Relaxed structures from a DFT study of Y at the Σ5 (310)[001] symmetric tilt grain boundary in bcc Mo

They can include metastable forms and reference structures, such as a clean host or a free molecule. Learned potentials proposed many of the starting structures, and made any amorphous part.

A periodic cell (Mo129Y), relaxed in r2SCAN with the first 15 atoms held:
130
Lattice="7.8769 4.9818 0 -7.8769 4.9818 0 0 0 26.3914" pbc="T T T"
Mo -4.726 4.444 0
Mo -1.575 4.444 0
Mo 1.575 4.444 0
Mo 4.726 4.444 0
Mo 0 9.426 0
Mo -1.998 1.502 1.194
Mo 1.153 1.502 1.194
Mo -3.573 6.484 1.194
Mo -0.422 6.484 1.194
Mo 2.728 6.484 1.194
Mo -1.153 1.502 25.198
Mo 1.998 1.502 25.198
Mo -2.728 6.484 25.198
Mo 0.422 6.484 25.198
Mo 3.573 6.484 25.198
Mo -3.467 3.497 2.106
Mo -0.317 3.497 2.103
Mo 2.833 3.497 2.104
Mo -1.893 8.479 2.102
Mo 1.258 8.478 2.104
Mo -0.336 0.486 3.1
Mo -5.063 5.469 3.101
Mo -1.912 5.469 3.098
Mo 1.239 5.468 3.1
Mo 4.388 5.468 3.103
Mo -1.904 2.497 4.104
Mo 1.247 2.496 4.103
Mo -3.48 7.479 4.104
Mo -0.327 7.48 4.105
Mo 2.823 7.478 4.101
Mo -6.63 4.483 5.085
Mo -3.481 4.48 5.086
Mo -0.327 4.479 5.079
Mo 2.825 4.484 5.085
Mo 5.974 4.483 5.084
Mo -0.328 1.489 6.073
Mo -5.055 6.476 6.077
Mo -1.905 6.472 6.07
Mo 1.246 6.474 6.076
Mo 4.395 6.471 6.078
Mo -5.053 3.491 7.073
Mo -1.903 3.489 7.078
Mo 1.246 3.489 7.078
Mo 4.398 3.489 7.082
Mo -0.33 8.473 7.082
Mo -0.329 5.47 8.045
Mo -6.626 5.477 8.081
Mo -3.475 5.475 8.061
Mo 2.825 5.481 8.079
Mo 5.977 5.488 8.073
Mo -0.322 2.486 9.041
Mo -1.909 7.475 9.034
Mo -3.482 2.493 9.056
Mo 2.829 2.48 9.068
Mo 1.245 7.463 9.059
Mo -5.067 4.478 10.067
Mo -1.912 4.488 10.05
Mo 1.257 4.482 10.059
Mo 4.398 4.519 10.055
Mo -0.336 9.494 10.06
Mo -0.281 6.481 10.923
Mo -3.498 6.487 10.998
Mo -1.898 1.495 11.069
Mo 1.25 1.476 11.067
Mo 2.846 6.469 11.079
Mo -0.322 3.397 11.937
Mo -3.583 3.472 12.004
Mo 2.766 3.492 11.993
Mo 1.119 8.42 12.01
Mo -1.991 8.522 11.964
Mo 0.005 0.541 13.197
Mo -4.801 5.509 13.167
Mo 1.652 5.507 13.224
Mo 4.724 5.522 13.193
Y -1.575 5.651 13.196
Mo 3.607 3.436 14.383
Mo 0.431 3.47 14.39
Mo -1.158 8.52 14.431
Mo 1.963 8.473 14.4
Mo -2.827 3.397 14.455
Mo -1.252 1.495 15.322
Mo 1.882 1.489 15.313
Mo 3.477 6.458 15.325
Mo 0.35 6.489 15.391
Mo -2.867 6.483 15.468
Mo -4.408 4.485 16.332
Mo -1.24 4.49 16.343
Mo 1.915 4.481 16.324
Mo 5.059 4.515 16.332
Mo 0.326 9.502 16.336
Mo -2.828 2.487 17.349
Mo 0.331 2.495 17.336
Mo 3.482 2.483 17.333
Mo 1.898 7.464 17.324
Mo -1.24 7.477 17.358
Mo -5.974 5.483 18.314
Mo -2.82 5.472 18.349
Mo 0.326 5.477 18.331
Mo 3.477 5.478 18.314
Mo 6.627 5.49 18.32
Mo -4.398 3.49 19.314
Mo -1.249 3.49 19.314
Mo 1.9 3.493 19.319
Mo 5.054 3.493 19.31
Mo 0.327 8.473 19.31
Mo 0.328 1.49 20.314
Mo -4.399 6.476 20.316
Mo -1.248 6.473 20.322
Mo 1.901 6.477 20.315
Mo 5.051 6.471 20.319
Mo -5.973 4.484 21.307
Mo -2.821 4.478 21.313
Mo 0.332 4.481 21.306
Mo 3.481 4.483 21.308
Mo 6.631 4.483 21.308
Mo -1.246 2.497 22.288
Mo 1.904 2.496 22.291
Mo -2.822 7.48 22.287
Mo 0.33 7.479 22.288
Mo 3.481 7.478 22.289
Mo 0.337 0.487 23.289
Mo -4.391 5.468 23.292
Mo -1.24 5.469 23.294
Mo 1.91 5.468 23.291
Mo 5.062 5.468 23.292
Mo -2.834 3.496 24.291
Mo 0.316 3.497 24.288
Mo 3.467 3.496 24.289
Mo -1.258 8.479 24.29
Mo 1.893 8.479 24.289

A periodic cell (Mo129Y), relaxed in r2SCAN with the first 15 atoms held:
130
Lattice="7.8769 4.9818 0 -7.8769 4.9818 0 0 0 26.3914" pbc="T T T"
Mo -4.726 4.444 0
Mo -1.575 4.444 0
Mo 1.575 4.444 0
Mo 4.726 4.444 0
Mo 0 9.426 0
Mo -1.998 1.502 1.194
Mo 1.153 1.502 1.194
Mo -3.573 6.484 1.194
Mo -0.422 6.484 1.194
Mo 2.728 6.484 1.194
Mo -1.153 1.502 25.198
Mo 1.998 1.502 25.198
Mo -2.728 6.484 25.198
Mo 0.422 6.484 25.198
Mo 3.573 6.484 25.198
Mo -3.472 3.487 2.102
Mo -0.32 3.488 2.105
Mo 2.83 3.489 2.105
Mo -1.896 8.47 2.104
Mo 1.254 8.47 2.106
Mo -0.34 0.472 3.101
Mo -5.067 5.453 3.096
Mo -1.916 5.453 3.1
Mo 1.235 5.452 3.097
Mo 4.386 5.452 3.103
Mo -1.907 2.473 4.105
Mo 1.243 2.476 4.106
Mo -3.484 7.456 4.105
Mo -0.332 7.455 4.105
Mo 2.82 7.457 4.106
Mo -6.634 4.456 5.091
Mo -3.484 4.451 5.08
Mo -0.33 4.453 5.085
Mo 2.82 4.455 5.092
Mo 5.97 4.453 5.085
Mo -0.335 1.454 6.081
Mo -5.058 6.437 6.071
Mo -1.909 6.437 6.077
Mo 1.241 6.438 6.07
Mo 4.394 6.438 6.081
Mo -5.062 3.446 7.09
Mo -1.909 3.449 7.08
Mo 1.244 3.449 7.09
Mo 4.395 3.448 7.072
Mo -0.336 8.428 7.074
Mo -3.482 5.435 8.045
Mo -6.643 5.429 8.083
Mo -0.322 5.438 8.064
Mo 2.83 5.436 8.089
Mo 5.972 5.43 8.072
Mo 2.81 2.437 9.047
Mo -3.477 2.449 9.063
Mo -0.336 2.446 9.057
Mo -1.901 7.421 9.061
Mo 1.25 7.407 9.054
Mo 4.345 4.448 10.028
Mo -0.311 9.427 10.034
Mo -5.043 4.447 10.059
Mo -1.905 4.428 10.055
Mo 1.224 4.445 10.076
Mo -1.89 1.42 11.041
Mo -3.521 6.327 10.971
Mo -0.262 6.349 11.03
Mo 1.247 1.431 11.053
Mo 2.854 6.421 11.078
Mo -3.545 3.448 12.005
Mo -0.434 3.389 12.009
Mo 2.642 3.434 12.034
Mo 1.216 8.437 11.98
Y -2.056 8.297 12.18
Mo 0.066 0.567 13.218
Mo -1.512 5.419 13.216
Mo 1.601 5.529 13.212
Mo -4.672 5.556 13.202
Mo 4.717 5.719 13.311
Mo -2.754 3.517 14.432
Mo 0.395 3.506 14.42
Mo 3.526 3.569 14.436
Mo 2.002 8.498 14.393
Mo -1.137 8.556 14.582
Mo 1.903 1.532 15.314
Mo -1.252 1.552 15.341
Mo -2.825 6.514 15.303
Mo 0.332 6.51 15.322
Mo 3.472 6.523 15.36
Mo -4.393 4.545 16.329
Mo -1.236 4.545 16.336
Mo 1.905 4.535 16.332
Mo 0.345 9.523 16.342
Mo 5.053 4.541 16.358
Mo -2.814 2.529 17.349
Mo 0.337 2.52 17.336
Mo 3.489 2.522 17.333
Mo 1.905 7.506 17.34
Mo -1.243 7.496 17.36
Mo -5.959 5.522 18.324
Mo -2.816 5.52 18.314
Mo 0.331 5.515 18.32
Mo 3.481 5.514 18.328
Mo 6.635 5.518 18.328
Mo -4.394 3.52 19.312
Mo -1.242 3.521 19.312
Mo 1.907 3.522 19.31
Mo 5.058 3.518 19.316
Mo 0.333 8.503 19.31
Mo 0.329 1.517 20.319
Mo -4.399 6.497 20.313
Mo -1.246 6.495 20.321
Mo 1.907 6.499 20.317
Mo 5.055 6.498 20.322
Mo -5.968 4.501 21.308
Mo -2.819 4.504 21.304
Mo 0.332 4.503 21.306
Mo 3.483 4.501 21.309
Mo 6.635 4.502 21.308
Mo -1.244 2.515 22.289
Mo 1.907 2.514 22.287
Mo -2.819 7.496 22.29
Mo 0.331 7.496 22.289
Mo 3.482 7.495 22.288
Mo 0.338 0.499 23.29
Mo -4.389 5.481 23.288
Mo -1.239 5.481 23.291
Mo 1.913 5.481 23.289
Mo 5.064 5.481 23.292
Mo -2.834 3.504 24.289
Mo 0.317 3.504 24.289
Mo 3.467 3.503 24.289
Mo -1.259 8.486 24.289
Mo 1.891 8.486 24.29

A periodic cell (Mo129Y), relaxed in r2SCAN with the first 15 atoms held:
130
Lattice="7.8769 4.9818 0 -7.8769 4.9818 0 0 0 26.3914" pbc="T T T"
Mo -4.726 4.444 0
Mo -1.575 4.444 0
Mo 1.575 4.444 0
Mo 4.726 4.444 0
Mo 0 9.426 0
Mo -1.998 1.502 1.194
Mo 1.153 1.502 1.194
Mo -3.573 6.484 1.194
Mo -0.422 6.484 1.194
Mo 2.728 6.484 1.194
Mo -1.153 1.502 25.198
Mo 1.998 1.502 25.198
Mo -2.728 6.484 25.198
Mo 0.422 6.484 25.198
Mo 3.573 6.484 25.198
Mo -3.467 3.502 2.108
Mo -0.316 3.501 2.104
Mo 2.833 3.5 2.109
Mo -1.892 8.483 2.109
Mo 1.259 8.482 2.101
Mo -0.336 0.494 3.104
Mo -5.062 5.475 3.105
Mo -1.911 5.474 3.105
Mo 1.241 5.476 3.104
Mo 4.39 5.474 3.103
Mo -1.898 2.506 4.105
Mo 1.253 2.508 4.112
Mo -3.476 7.488 4.107
Mo -0.328 7.489 4.111
Mo 2.825 7.488 4.105
Mo -6.622 4.493 5.084
Mo -3.474 4.496 5.091
Mo -0.326 4.493 5.086
Mo 2.827 4.492 5.092
Mo 5.977 4.493 5.092
Mo -0.323 1.504 6.087
Mo -5.049 6.485 6.076
Mo -1.901 6.486 6.076
Mo 1.251 6.485 6.086
Mo 4.401 6.486 6.075
Mo -5.052 3.508 7.076
Mo -1.897 3.509 7.073
Mo 1.258 3.505 7.096
Mo 4.402 3.506 7.087
Mo -0.328 8.487 7.092
Mo -6.62 5.497 8.077
Mo -3.467 5.506 8.096
Mo -0.314 5.497 8.076
Mo 2.835 5.509 8.075
Mo 5.98 5.513 8.073
Mo 2.803 2.526 9.045
Mo -1.858 7.508 9.039
Mo -3.47 2.504 9.052
Mo -0.34 2.518 9.061
Mo 1.269 7.495 9.062
Mo -5.077 4.474 10.046
Mo -1.874 4.468 10.044
Mo 1.251 4.521 10.068
Mo 4.409 4.526 10.072
Mo -0.313 9.511 10.057
Mo -1.893 1.513 11.052
Mo 1.238 1.503 11.077
Mo -0.279 6.489 11.086
Mo 2.845 6.476 11.056
Y -3.441 6.509 11.289
Mo -3.563 3.414 12.007
Mo -0.425 3.477 11.999
Mo 2.646 3.597 12.037
Mo 1.203 8.465 11.99
Mo -1.852 8.623 12.01
Mo -0.045 0.527 13.176
Mo 1.608 5.579 13.23
Mo 4.727 5.552 13.224
Mo -4.825 5.384 13.324
Mo -1.449 5.432 13.301
Mo -2.734 3.437 14.409
Mo 0.422 3.453 14.397
Mo 3.56 3.458 14.375
Mo -1.147 8.42 14.408
Mo 1.972 8.415 14.432
Mo 1.872 1.448 15.333
Mo -1.265 1.453 15.334
Mo -2.847 6.43 15.295
Mo 3.461 6.435 15.342
Mo 0.306 6.429 15.358
Mo -4.395 4.466 16.339
Mo -1.249 4.464 16.332
Mo 1.901 4.463 16.321
Mo 5.052 4.462 16.314
Mo 0.319 9.449 16.338
Mo -2.831 2.459 17.333
Mo 0.319 2.464 17.33
Mo 3.471 2.462 17.316
Mo -1.266 7.44 17.33
Mo 1.891 7.44 17.344
Mo -5.981 5.461 18.314
Mo -2.828 5.461 18.307
Mo 0.321 5.458 18.321
Mo 3.475 5.456 18.314
Mo 6.621 5.458 18.315
Mo -4.405 3.471 19.307
Mo -1.254 3.471 19.306
Mo 1.898 3.471 19.302
Mo 5.048 3.471 19.301
Mo 0.319 8.453 19.306
Mo 0.322 1.474 20.311
Mo -4.403 6.456 20.308
Mo -1.252 6.456 20.311
Mo 1.899 6.454 20.315
Mo 5.049 6.455 20.312
Mo -5.977 4.468 21.304
Mo -2.825 4.469 21.301
Mo 0.326 4.466 21.304
Mo 3.478 4.467 21.303
Mo 6.627 4.468 21.302
Mo -1.248 2.486 22.283
Mo 1.902 2.485 22.282
Mo -2.825 7.468 22.284
Mo 0.326 7.467 22.283
Mo 3.477 7.468 22.284
Mo 0.334 0.478 23.288
Mo -4.392 5.461 23.288
Mo -1.241 5.46 23.289
Mo 1.91 5.461 23.29
Mo 5.06 5.461 23.289
Mo -2.834 3.493 24.287
Mo 0.317 3.492 24.287
Mo 3.468 3.493 24.287
Mo -1.259 8.474 24.287
Mo 1.893 8.474 24.288

A periodic cell (Mo129Y), relaxed in r2SCAN with the first 15 atoms held:
130
Lattice="7.8769 4.9818 0 -7.8769 4.9818 0 0 0 26.3914" pbc="T T T"
Mo -4.726 4.444 0
Mo -1.575 4.444 0
Mo 1.575 4.444 0
Mo 4.726 4.444 0
Mo 0 9.426 0
Mo -1.998 1.502 1.194
Mo 1.153 1.502 1.194
Mo -3.573 6.484 1.194
Mo -0.422 6.484 1.194
Mo 2.728 6.484 1.194
Mo -1.153 1.502 25.198
Mo 1.998 1.502 25.198
Mo -2.728 6.484 25.198
Mo 0.422 6.484 25.198
Mo 3.573 6.484 25.198
Mo -3.47 3.499 2.108
Mo -0.321 3.496 2.107
Mo 2.829 3.499 2.109
Mo -1.897 8.479 2.108
Mo 1.256 8.479 2.108
Mo -0.34 0.488 3.103
Mo -5.067 5.473 3.11
Mo -1.918 5.468 3.104
Mo 1.236 5.468 3.104
Mo 4.388 5.472 3.109
Mo -1.908 2.497 4.113
Mo 1.241 2.497 4.113
Mo -3.482 7.479 4.106
Mo -0.334 7.479 4.102
Mo 2.814 7.479 4.105
Mo -6.638 4.48 5.084
Mo -3.486 4.479 5.098
Mo -0.333 4.483 5.09
Mo 2.82 4.481 5.102
Mo 5.969 4.479 5.086
Mo -0.335 1.493 6.079
Mo -5.066 6.471 6.096
Mo -1.913 6.472 6.073
Mo 1.243 6.472 6.074
Mo 4.396 6.468 6.095
Mo -5.056 3.481 7.088
Mo -1.909 3.506 7.092
Mo 1.236 3.508 7.092
Mo 4.382 3.485 7.092
Mo -0.337 8.463 7.07
Mo -6.593 5.508 8.041
Mo 5.92 5.511 8.043
Mo -3.467 5.488 8.087
Mo -0.334 5.479 8.081
Mo 2.801 5.487 8.098
Mo -3.481 2.492 9.078
Mo -0.339 2.508 9.072
Mo 2.799 2.493 9.08
Mo -1.955 7.413 9.052
Mo 1.279 7.418 9.053
Mo -5.04 4.483 10.084
Mo -1.909 4.486 10.084
Mo 1.227 4.489 10.087
Mo 4.354 4.485 10.099
Y -0.345 9.479 10.128
Mo -1.957 1.547 11.145
Mo 1.299 1.528 11.14
Mo -3.479 6.429 11.07
Mo -0.333 6.431 11.091
Mo 2.811 6.452 11.094
Mo -3.561 3.472 12.007
Mo -0.412 3.485 12.016
Mo 2.704 3.463 12.024
Mo -2.134 8.369 12.117
Mo 1.19 8.397 12.091
Mo 0.016 0.539 13.243
Mo -4.699 5.529 13.227
Mo -1.557 5.503 13.213
Mo 1.579 5.508 13.224
Mo 4.703 5.503 13.226
Mo -2.726 3.47 14.407
Mo 0.426 3.467 14.411
Mo 3.568 3.475 14.421
Mo -1.157 8.469 14.424
Mo 2.003 8.453 14.413
Mo -1.258 1.481 15.328
Mo 1.899 1.475 15.326
Mo -2.827 6.465 15.322
Mo 0.321 6.46 15.328
Mo 3.473 6.457 15.333
Mo -4.378 4.492 16.328
Mo -1.237 4.489 16.321
Mo 1.912 4.489 16.328
Mo 5.065 4.493 16.333
Mo 0.344 9.473 16.329
Mo -2.817 2.482 17.33
Mo 0.333 2.481 17.331
Mo 3.484 2.482 17.332
Mo -1.242 7.462 17.329
Mo 1.909 7.464 17.33
Mo -5.965 5.48 18.314
Mo -2.817 5.479 18.311
Mo 0.333 5.478 18.314
Mo 3.484 5.48 18.316
Mo 6.636 5.479 18.315
Mo -4.393 3.488 19.304
Mo -1.242 3.489 19.302
Mo 1.908 3.488 19.306
Mo 5.058 3.488 19.304
Mo 0.333 8.47 19.303
Mo 0.333 1.488 20.311
Mo -4.393 6.47 20.311
Mo -1.242 6.471 20.311
Mo 1.908 6.47 20.31
Mo 5.058 6.471 20.311
Mo -5.967 4.479 21.302
Mo -2.816 4.48 21.3
Mo 0.334 4.48 21.302
Mo 3.485 4.48 21.302
Mo 6.636 4.48 21.302
Mo -1.243 2.496 22.283
Mo 1.908 2.495 22.284
Mo -2.818 7.478 22.284
Mo 0.332 7.478 22.283
Mo 3.483 7.478 22.283
Mo 0.338 0.486 23.288
Mo -4.388 5.468 23.288
Mo -1.237 5.468 23.287
Mo 1.913 5.468 23.288
Mo 5.065 5.468 23.288
Mo -2.832 3.497 24.286
Mo 0.319 3.497 24.286
Mo 3.47 3.497 24.286
Mo -1.257 8.479 24.287
Mo 1.893 8.479 24.287

A slab (Mo129Y), relaxed in r2SCAN with the first 15 atoms held:
130
Lattice="7.8769 4.9818 0 -7.8769 4.9818 0 0 0 37.72" pbc="T T F"
Mo -1.161 1.522 17.173
Mo 1.989 1.522 17.173
Mo -2.737 6.504 17.173
Mo 0.414 6.504 17.173
Mo 3.565 6.504 17.173
Mo -4.721 4.457 18.357
Mo -1.57 4.457 18.357
Mo 1.581 4.457 18.357
Mo 4.732 4.457 18.357
Mo 0.005 9.439 18.357
Mo -1.973 1.498 19.564
Mo 1.178 1.498 19.564
Mo -3.548 6.48 19.564
Mo -0.397 6.48 19.564
Mo 2.754 6.48 19.564
Mo -2.82 3.408 6.493
Mo 0.33 3.408 6.493
Mo 3.481 3.408 6.493
Mo -1.245 8.39 6.493
Mo 1.906 8.39 6.493
Mo -1.248 1.572 7.282
Mo 1.902 1.572 7.282
Mo -2.824 6.554 7.282
Mo 0.327 6.553 7.282
Mo 3.478 6.554 7.282
Mo -4.401 4.506 8.246
Mo -1.25 4.506 8.246
Mo 1.901 4.506 8.246
Mo 5.052 4.506 8.246
Mo 0.326 9.487 8.246
Mo -2.823 2.499 9.29
Mo 0.328 2.499 9.29
Mo 3.479 2.499 9.29
Mo -1.247 7.481 9.29
Mo 1.903 7.481 9.29
Mo -5.975 5.487 10.257
Mo -2.824 5.487 10.257
Mo 0.327 5.487 10.257
Mo 3.478 5.487 10.257
Mo 6.628 5.487 10.257
Mo -4.397 3.505 11.27
Mo -1.246 3.505 11.27
Mo 1.904 3.505 11.27
Mo 5.055 3.505 11.27
Mo 0.329 8.487 11.27
Mo 0.322 1.515 12.265
Mo -4.404 6.497 12.265
Mo -1.253 6.497 12.265
Mo 1.898 6.497 12.265
Mo 5.048 6.497 12.265
Mo -5.98 4.506 13.257
Mo -2.829 4.506 13.257
Mo 0.322 4.506 13.257
Mo 3.473 4.506 13.257
Mo 6.623 4.506 13.257
Mo -1.251 2.52 14.249
Mo 1.899 2.52 14.249
Mo -2.827 7.502 14.249
Mo 0.324 7.502 14.249
Mo 3.475 7.501 14.249
Mo 0.329 0.511 15.247
Mo -4.397 5.492 15.247
Mo -1.247 5.493 15.247
Mo 1.904 5.492 15.247
Mo 5.055 5.492 15.247
Mo -2.84 3.52 16.25
Mo 0.311 3.519 16.248
Mo 3.462 3.519 16.248
Mo -1.264 8.502 16.249
Mo 1.887 8.501 16.249
Mo -3.456 3.492 20.47
Mo -0.305 3.492 20.47
Mo 2.845 3.493 20.467
Mo -1.882 8.474 20.464
Mo 1.269 8.475 20.468
Mo -0.319 0.478 21.472
Mo -5.045 5.462 21.474
Mo -1.895 5.46 21.473
Mo 1.256 5.46 21.474
Mo 4.406 5.461 21.473
Mo -1.889 2.492 22.488
Mo 1.26 2.49 22.48
Mo -3.464 7.473 22.486
Mo -0.312 7.473 22.485
Mo 2.839 7.472 22.48
Mo -6.611 4.477 23.461
Mo -3.46 4.475 23.464
Mo -0.311 4.475 23.464
Mo 2.842 4.477 23.461
Mo 5.992 4.475 23.459
Mo -0.309 1.483 24.454
Mo -5.033 6.467 24.464
Mo -1.885 6.466 24.455
Mo 1.263 6.468 24.463
Mo 4.416 6.466 24.455
Mo -5.039 3.48 25.453
Mo -1.891 3.489 25.482
Mo 1.255 3.48 25.453
Mo 4.41 3.482 25.463
Mo -0.318 8.463 25.462
Mo 5.986 5.472 26.449
Mo -6.614 5.468 26.457
Mo -3.46 5.465 26.451
Mo -0.322 5.465 26.451
Mo 2.832 5.468 26.456
Mo -3.464 2.475 27.448
Mo -0.309 2.475 27.448
Mo 2.847 2.461 27.461
Mo -1.887 7.445 27.452
Mo 1.257 7.444 27.46
Mo -5.032 4.448 28.419
Mo 1.261 4.448 28.419
Mo 4.413 4.482 28.42
Mo -0.308 9.463 28.419
Mo -1.886 4.486 28.523
Mo -0.296 6.482 29.45
Mo -1.886 1.503 29.487
Mo 1.25 1.496 29.468
Mo -3.477 6.482 29.451
Mo 2.853 6.478 29.466
Mo -3.515 3.479 30.403
Mo -0.268 3.481 30.403
Mo 2.87 3.514 30.437
Mo -1.89 8.529 30.388
Mo 1.226 8.495 30.438
Mo -0.322 0.378 31.236
Mo -5.062 5.353 31.196
Mo 1.287 5.354 31.195
Mo 4.424 5.361 31.235
Y -1.888 5.6 31.874
